First-principles data

orthorhombic CPV3 [Cmcm], r²SCAN meta-GGA geometry, axes labelled b, c, a from longest to shortest | hybrid DFT (HSE06) | Sharvin conductance per unit area through the (111) plane: 0.637 ×10¹⁵ S/m²
orthorhombic La2Sn5 [Cmmm], r²SCAN meta-GGA geometry, axes labelled b, c, a from longest to shortest | LAK | Sharvin conductance per unit area through the (111) plane: 0.304 ×10¹⁵ S/m²
orthorhombic B2OsY [Pnma], r²SCAN meta-GGA geometry, axes labelled c, a, b from longest to shortest | r2SCAN + spin-orbit coupling | Sharvin conductance per unit area through the (001) plane: 0.137 ×10¹⁵ S/m² | Sharvin conductance per unit area through the (100) plane: 0.152 ×10¹⁵ S/m² | Sharvin conductance per unit area through the (010) plane: 0.152 ×10¹⁵ S/m² | Sharvin conductance per unit area through the (110) plane: 0.156 ×10¹⁵ S/m² | Sharvin conductance per unit area through the (101) plane: 0.145 ×10¹⁵ S/m² | Sharvin conductance per unit area through the (011) plane: 0.148 ×10¹⁵ S/m²
Cu2SnTe3 [Imm2], r2SCAN structure, axes a < c < b | DFT (r2SCAN) (remark: without dispersion, so weakly bound layers or chains may lie too far apart; its Fermi surface is small, so slight doping could change this greatly; it has a gap, or nearly one, in some functional, so may be no metal) | Sharvin conductance per unit area through the (001) plane: 0.0291 ×10¹⁵ S/m² | Sharvin conductance per unit area through the (100) plane: 0.0372 ×10¹⁵ S/m² | Sharvin conductance per unit area through the (010) plane: 0.0210 ×10¹⁵ S/m² | Sharvin conductance per unit area through the (110) plane: 0.0360 ×10¹⁵ S/m² | Sharvin conductance per unit area through the (101) plane: 0.0360 ×10¹⁵ S/m² | Sharvin conductance per unit area through the (011) plane: 0.0290 ×10¹⁵ S/m²
Pd7P3 [R-3], r2SCAN structure | r2SCAN + spin-orbit coupling | Sharvin conductance per unit area through the (0001) plane: 0.335 ×10¹⁵ S/m² | Sharvin conductance per unit area through the (10-10) plane: 0.308 ×10¹⁵ S/m² | Sharvin conductance per unit area through the (11-20) plane: 0.307 ×10¹⁵ S/m² | Sharvin conductance per unit area through the (10-11) plane: 0.327 ×10¹⁵ S/m²
rhombohedral Ag3BO3 [R32], r2SCAN lattice parameters and atomic positions | DFT-PBEsol (remark: the lattice has imaginary phonons at 295 K in one or more functionals) | Sharvin conductance per unit area through the (0001) plane: 0.0990 ×10¹⁵ S/m² | Sharvin conductance per unit area through the (10-10) plane: 0.0853 ×10¹⁵ S/m² | Sharvin conductance per unit area through the (11-20) plane: 0.0856 ×10¹⁵ S/m² | Sharvin conductance per unit area through the (10-11) plane: 0.0977 ×10¹⁵ S/m²
La2Al3Ge4 [Cmce], r2SCAN structure, axes a < c < b | DFT-PBEsol | Sharvin conductance per unit area through the (001) plane: 0.242 ×10¹⁵ S/m² | Sharvin conductance per unit area through the (100) plane: 0.340 ×10¹⁵ S/m² | Sharvin conductance per unit area through the (010) plane: 0.168 ×10¹⁵ S/m² | Sharvin conductance per unit area through the (110) plane: 0.328 ×10¹⁵ S/m² | Sharvin conductance per unit area through the (101) plane: 0.330 ×10¹⁵ S/m² | Sharvin conductance per unit area through the (011) plane: 0.225 ×10¹⁵ S/m²
fcc Cs, r2SCAN lattice parameters and atomic positions | r2SCAN + spin-orbit coupling | Sharvin conductance per unit area through the (001) plane: 0.236 ×10¹⁵ S/m² | Sharvin conductance per unit area through the (110) plane: 0.241 ×10¹⁵ S/m² | Sharvin conductance per unit area through the (111) plane: 0.234 ×10¹⁵ S/m²
YCoGe2 [Cmcm], r2SCAN structure, axes c < a < b | DFT (r2SCAN) | Sharvin conductance per unit area through the (111) plane: 0.650 ×10¹⁵ S/m²
α-Mg | DFT (r2SCAN) (remark: not checked against measurements) | Sharvin conductance per unit area through the (0001) plane: 0.710 ×10¹⁵ S/m² | Sharvin conductance per unit area through the (10-10) plane: 0.685 ×10¹⁵ S/m² | Sharvin conductance per unit area through the (11-20) plane: 0.696 ×10¹⁵ S/m² | Sharvin conductance per unit area through the (10-11) plane: 0.708 ×10¹⁵ S/m² | mean ballistic G/A, averaged over all planes: 0.716 ×10¹⁵ S/m²
tetragonal AsGaPd5 [P4/mmm], r2SCAN lattice parameters and atomic positions | DFT (r2SCAN) | Sharvin conductance per unit area through the (001) plane: 0.228 ×10¹⁵ S/m² | Sharvin conductance per unit area through the (100) plane: 0.188 ×10¹⁵ S/m² | Sharvin conductance per unit area through the (110) plane: 0.196 ×10¹⁵ S/m² | Sharvin conductance per unit area through the (101) plane: 0.197 ×10¹⁵ S/m² | Sharvin conductance per unit area through the (111) plane: 0.194 ×10¹⁵ S/m²
ZrPdGe [Pnma], r2SCAN structure, axes b < a < c | DFT (r2SCAN) (remark: its Fermi surface is small, so slight doping could change this greatly) | Sharvin conductance per unit area through the (001) plane: 0.0363 ×10¹⁵ S/m² | Sharvin conductance per unit area through the (100) plane: 0.0349 ×10¹⁵ S/m² | Sharvin conductance per unit area through the (010) plane: 0.0506 ×10¹⁵ S/m² | Sharvin conductance per unit area through the (110) plane: 0.0484 ×10¹⁵ S/m² | Sharvin conductance per unit area through the (101) plane: 0.0361 ×10¹⁵ S/m² | Sharvin conductance per unit area through the (011) plane: 0.0479 ×10¹⁵ S/m²
CrB-type BNi | RPBE (remark: not checked against measurements) | Sharvin conductance per unit area through the (111) plane: 0.649 ×10¹⁵ S/m² | mean ballistic G/A, averaged over all planes: 0.664 ×10¹⁵ S/m²
orthorhombic BPd4Sr [Pnma], r²SCAN meta-GGA geometry, axes labelled c, a, b from longest to shortest | hybrid DFT (HSE06) | Sharvin conductance per unit area through the (111) plane: 0.329 ×10¹⁵ S/m²
beta-MgPd3 [Pm-3m], r2SCAN lattice parameters and atomic positions | DFT-PBEsol | Sharvin conductance per unit area through the (001) plane: 0.938 ×10¹⁵ S/m² | Sharvin conductance per unit area through the (110) plane: 0.980 ×10¹⁵ S/m² | Sharvin conductance per unit area through the (111) plane: 0.990 ×10¹⁵ S/m²
orthorhombic BNbNi [Cmcm], r²SCAN meta-GGA geometry, axes labelled b, a, c from longest to shortest | DFT-PBEsol | Sharvin conductance per unit area through the (001) plane: 0.524 ×10¹⁵ S/m² | Sharvin conductance per unit area through the (100) plane: 0.567 ×10¹⁵ S/m² | Sharvin conductance per unit area through the (010) plane: 0.308 ×10¹⁵ S/m² | Sharvin conductance per unit area through the (110) plane: 0.560 ×10¹⁵ S/m² | Sharvin conductance per unit area through the (101) plane: 0.541 ×10¹⁵ S/m² | Sharvin conductance per unit area through the (011) plane: 0.515 ×10¹⁵ S/m²
L12 NbRu3 | DFT (r2SCAN) (remark: not checked against measurements) | Sharvin conductance per unit area through the (001) plane: 1.53 ×10¹⁵ S/m² | Sharvin conductance per unit area through the (110) plane: 1.52 ×10¹⁵ S/m² | Sharvin conductance per unit area through the (111) plane: 1.55 ×10¹⁵ S/m² | mean ballistic G/A, averaged over all planes: 1.54 ×10¹⁵ S/m²
tetragonal Au3Ca5 [I4/mcm], r2SCAN lattice parameters and atomic positions | r2SCAN + spin-orbit coupling | Sharvin conductance per unit area through the (001) plane: 0.222 ×10¹⁵ S/m² | Sharvin conductance per unit area through the (100) plane: 0.233 ×10¹⁵ S/m² | Sharvin conductance per unit area through the (110) plane: 0.240 ×10¹⁵ S/m² | Sharvin conductance per unit area through the (101) plane: 0.236 ×10¹⁵ S/m² | Sharvin conductance per unit area through the (111) plane: 0.243 ×10¹⁵ S/m²
CaPt5 [P6/mmm], r2SCAN structure | DFT (r2SCAN) | Sharvin conductance per unit area through the (0001) plane: 0.722 ×10¹⁵ S/m² | Sharvin conductance per unit area through the (10-10) plane: 0.514 ×10¹⁵ S/m² | Sharvin conductance per unit area through the (11-20) plane: 0.525 ×10¹⁵ S/m² | Sharvin conductance per unit area through the (10-11) plane: 0.706 ×10¹⁵ S/m²
Pt2Mo-type Ni2V [Immm] | hybrid DFT (HSE06) (remark: not checked against measurements; this method has a lower state, which isn't used) | Sharvin conductance per unit area through the (001) plane: 0.686 ×10¹⁵ S/m² | Sharvin conductance per unit area through the (100) plane: 1.48 ×10¹⁵ S/m² | Sharvin conductance per unit area through the (010) plane: 1.14 ×10¹⁵ S/m² | Sharvin conductance per unit area through the (110) plane: 1.38 ×10¹⁵ S/m² | Sharvin conductance per unit area through the (101) plane: 1.43 ×10¹⁵ S/m² | Sharvin conductance per unit area through the (011) plane: 1.07 ×10¹⁵ S/m²
NiAs-type BiPt, r2SCAN lattice parameters and atomic positions | hybrid DFT (HSE06) | Sharvin conductance per unit area through the (0001) plane: 0.680 ×10¹⁵ S/m² | Sharvin conductance per unit area through the (10-10) plane: 0.809 ×10¹⁵ S/m² | Sharvin conductance per unit area through the (11-20) plane: 0.822 ×10¹⁵ S/m² | Sharvin conductance per unit area through the (10-11) plane: 0.765 ×10¹⁵ S/m²
orthorhombic SrZn5 [Pnma], r²SCAN geometry, b < c < a setting | DFT-PBEsol | Sharvin conductance per unit area through the (111) plane: 0.400 ×10¹⁵ S/m²
Ti2Sn3 [Cmce], r2SCAN structure, axes a < c < b | r2SCAN + spin-orbit coupling | Sharvin conductance per unit area through the (111) plane: 0.235 ×10¹⁵ S/m²
ThCr2Si2-type Co2ScSi2 | RPBE (remark: not checked against measurements) | Sharvin conductance per unit area through the (001) plane: 0.623 ×10¹⁵ S/m² | Sharvin conductance per unit area through the (100) plane: 0.459 ×10¹⁵ S/m² | Sharvin conductance per unit area through the (110) plane: 0.444 ×10¹⁵ S/m² | Sharvin conductance per unit area through the (101) plane: 0.483 ×10¹⁵ S/m² | Sharvin conductance per unit area through the (111) plane: 0.469 ×10¹⁵ S/m² | mean ballistic G/A, averaged over all planes: 0.518 ×10¹⁵ S/m²
TiP-type HfAs [P63/mmc], r2SCAN structure | LAK | Sharvin conductance per unit area through the (0001) plane: 0.210 ×10¹⁵ S/m² | Sharvin conductance per unit area through the (10-10) plane: 0.296 ×10¹⁵ S/m² | Sharvin conductance per unit area through the (11-20) plane: 0.302 ×10¹⁵ S/m² | Sharvin conductance per unit area through the (10-11) plane: 0.291 ×10¹⁵ S/m²
Ga [Cmcm] | hybrid DFT (HSE06) (remark: not checked against measurements; the lattice has imaginary phonons at 295 K in one or more functionals) | Sharvin conductance per unit area through the (001) plane: 1.23 ×10¹⁵ S/m² | Sharvin conductance per unit area through the (100) plane: 0.918 ×10¹⁵ S/m² | Sharvin conductance per unit area through the (010) plane: 0.982 ×10¹⁵ S/m² | Sharvin conductance per unit area through the (110) plane: 0.934 ×10¹⁵ S/m² | Sharvin conductance per unit area through the (101) plane: 1.11 ×10¹⁵ S/m² | Sharvin conductance per unit area through the (011) plane: 1.17 ×10¹⁵ S/m²
tetragonal Co2Si2Zr [I4/mmm], r2SCAN lattice parameters and atomic positions | r2SCAN + spin-orbit coupling | Sharvin conductance per unit area through the (001) plane: 0.732 ×10¹⁵ S/m² | Sharvin conductance per unit area through the (100) plane: 0.494 ×10¹⁵ S/m² | Sharvin conductance per unit area through the (110) plane: 0.477 ×10¹⁵ S/m² | Sharvin conductance per unit area through the (101) plane: 0.532 ×10¹⁵ S/m² | Sharvin conductance per unit area through the (111) plane: 0.506 ×10¹⁵ S/m²
K2SnBi [Pbcm], r2SCAN structure, axes c < a < b | hybrid DFT (HSE06) (remark: without dispersion, so weakly bound layers or chains may lie too far apart; this method found a gap on its coarse mesh, which may be false) | Sharvin conductance per unit area through the (111) plane: 0.117 ×10¹⁵ S/m²
Au2Be [I4/mmm] | DFT-PBEsol (remark: not checked against measurements) | Sharvin conductance per unit area through the (001) plane: 0.852 ×10¹⁵ S/m² | Sharvin conductance per unit area through the (100) plane: 0.872 ×10¹⁵ S/m² | Sharvin conductance per unit area through the (110) plane: 0.857 ×10¹⁵ S/m² | Sharvin conductance per unit area through the (101) plane: 0.861 ×10¹⁵ S/m² | Sharvin conductance per unit area through the (111) plane: 0.868 ×10¹⁵ S/m² | mean ballistic G/A, averaged over all planes: 0.868 ×10¹⁵ S/m²
tetragonal B2BaIr2 [I4/mmm], r2SCAN lattice parameters and atomic positions | DFT (r2SCAN) | Sharvin conductance per unit area through the (001) plane: 0.201 ×10¹⁵ S/m² | Sharvin conductance per unit area through the (100) plane: 0.291 ×10¹⁵ S/m² | Sharvin conductance per unit area through the (110) plane: 0.312 ×10¹⁵ S/m² | Sharvin conductance per unit area through the (101) plane: 0.286 ×10¹⁵ S/m² | Sharvin conductance per unit area through the (111) plane: 0.307 ×10¹⁵ S/m²
orthorhombic Ge2Pt [Pnnm], r²SCAN meta-GGA geometry, axes labelled b, a, c from longest to shortest | hybrid DFT (HSE06) | Sharvin conductance per unit area through the (001) plane: 0.414 ×10¹⁵ S/m² | Sharvin conductance per unit area through the (100) plane: 0.360 ×10¹⁵ S/m² | Sharvin conductance per unit area through the (010) plane: 0.495 ×10¹⁵ S/m² | Sharvin conductance per unit area through the (110) plane: 0.450 ×10¹⁵ S/m² | Sharvin conductance per unit area through the (101) plane: 0.409 ×10¹⁵ S/m² | Sharvin conductance per unit area through the (011) plane: 0.431 ×10¹⁵ S/m²
beta-SiZr [Cmcm] | DFT-PBEsol (remark: not checked against measurements) | Sharvin conductance per unit area through the (001) plane: 0.353 ×10¹⁵ S/m² | Sharvin conductance per unit area through the (100) plane: 0.315 ×10¹⁵ S/m² | Sharvin conductance per unit area through the (010) plane: 0.310 ×10¹⁵ S/m² | Sharvin conductance per unit area through the (110) plane: 0.321 ×10¹⁵ S/m² | Sharvin conductance per unit area through the (101) plane: 0.310 ×10¹⁵ S/m² | Sharvin conductance per unit area through the (011) plane: 0.356 ×10¹⁵ S/m²